DFT results

Compound & System & Functional & Remark & Site-to-site variation (1σ) in the O 1s core-level shift across 15 sites [eV] \\
\hline
InGaZnO₄ in the amorphous phase & hydroxyl's O at an O vacancy holding two H (charge +2) & LAK ΔSCF on r²SCAN geometries & a learned potential made the glass; some sites aren't minima in HSE06; some sites include a lasting rearrangement of the glass & 0.48 \\